With r2SCAN+SOC, we obtain for Sc4BiSbS2 [C2/c] (remark: doubtful: it includes the strain energy of another functional's geometry) a mixing energy relative to Sc2SbS and Sc2BiS in the Pmmn structure of 1.575 meV atom⁻¹.